## CrReS4 (P2/m)
PET-OMat-S (machine-learned potential) results
formation energy: -0.39 eV/atom

## orthorhombic MgHgZnTe3 (#44)
LAK results
theoretical band gap: 1.32 eV